Calculated properties

* Cs2IrF6 (P-3m1): SevenNet-l3i5 (machine-learned potential) bulk elastic modulus 17 GPa
* Mg4La4Zn3CdIn4 (P-43m): HSE06 formation energy per atom -0.39 eV atom⁻¹
* Zn2NiMn (I4/mmm, #139), pressurized to 3 GPa: OFR2 net spin moment 0.92 μ_B/atom
* Cr2VNb2N5 (P-1), C2/m order: r2SCAN length of lattice vector a 3.019 Å, b-axis length 5.201 Å, lattice constant c 6.794 Å, density 7.008 g/cc, average nearest-neighbor distance 2.085 Å
* Bi2Mg2SrO8 (R-3, #148): MACE-MPA-0 (machine-learned potential) (remark: without LO-TO splitting) highest phonon wavenumber at q = 0 (without LO–TO splitting) 626 cm⁻¹
* ordered YGa0.5Al0.5 (P4/mmm, #123): HSE12 near-Fermi-level density of states (DOS, window half-width ≈ 0.2 eV) 0.236 states/eV per atom, mean Fermi velocity ⟨v_F⟩ 7.751 10⁵ m/s
* PdTa3 (Pm-3n, #223): r2SCAN length of lattice vector a 5.165 Å, density 15.65 g/cc, average nearest-neighbor distance 2.659 Å
* Ni4Au3Si (P4/mmm, #123), pressurized to 9 GPa: PBEsol near-Fermi-level density of states (DOS, window half-width ≈ 0.2 eV) 0.813 states/eV per atom
* Al5AgNi2 (P2, #3): EAM (force field) (remark: without LO-TO splitting) highest phonon wavenumber at q = 0 (without LO–TO splitting) 315 cm⁻¹
* PbTe (P63/mmc), +1% uniaxial strain along [0001]: SCAN E_strain 0.489 meV/atom, σ_uniaxial (tensile > 0) 0.497 GPa
* ordered In0.2Ga0.8P (Cm, #8): GFN1-xTB (tight binding) Voigt–Reuss–Hill shear modulus 37.22 GPa, Young's modulus (Voigt–Reuss–Hill average) 95.11 GPa, Poisson's ratio (Voigt–Reuss–Hill average) 0.278, Vickers hardness (empirical model) 5.620 GPa, polycrystalline longitudinal sound velocity 5.521 km/s, transverse sound velocity v_t of the polycrystalline aggregate 3.064 km/s
* Ca2IrO4 (P4/mmm): SevenNet-0 (machine-learned potential) bulk elastic modulus 68 GPa
* Al5NiAgBa (Imm2, #44): r2SCAN density 4.685 g/cc, average nearest-neighbor distance 2.563 Å, length of lattice vector a 4.151 Å, b-axis length 7.357 Å, lattice constant c 10.19 Å, avg. NN distance at the Ag site (7 neighbors) 2.622 Å
* In4Ti7 (R-3m, #166), +0.5% axial strain in the [0001] direction: PBEsol length of lattice vector a 5.637 Å, lattice constant c 22.36 Å, density 6.432 g/cc, average nearest-neighbor distance 2.784 Å, minimum first-shell distance around Ti 2.684 Å, distance from Ti to its farthest first-shell neighbor 3.039 Å
* Rh2MnTi (P4/mmm, #123), constrained to the ScMnRh2 lattice: r²SCAN+SOC net spin moment 1.23 μ_B/atom
* GaNi6Mg (P4/mmm, #123): PBEsol transverse sound velocity v_t of the polycrystalline aggregate 3.123 km/s, Debye temperature from elastic constants 462.9 K
* AlMn3V2 (Cmmm, #65): PET-OMat-S (machine-learned potential) bulk elastic modulus 139 GPa
* NiPtCoMn (Pmmm, #47): TPSS near-Fermi-level density of states (DOS, window half-width ≈ 0.2 eV) 1.218 states/eV per atom, spin polarisation in the vicinity of the Fermi level 8.01 %, maximum atom-resolved spin moment 3.184 Bohr magnetons
* WCrPt2 (Cmmm): PBEsol (remark: not the ground state) bulk elastic modulus 276 GPa
* Rb2KCs3O6 (Imm2, #44), ε_biax = +2.4% in the (001) plane: PBEsol atomic volume 24.1 Å3/atom
* BaCa2Pb (Cmcm): WC computed bandgap 0.00 eV
* CrInO2 (C2/m, #12): MACE-MPA-0 (machine-learned potential) atomic volume 13.5 Å3/atom
* PbHfSr2O6 (R3, #146): r2SCAN (remark: doubtful) lowest optical-branch frequency at the BZ center (negative for an imaginary mode) -39.67 cm⁻¹, average ε_∞ 4.470, directionally averaged long-wavelength refractive index 2.114, extraordinary minus ordinary refractive index -0.034
* AlRh2YGe (P4/nmm, #129): LDA (VWN) computed bandgap 0.00 eV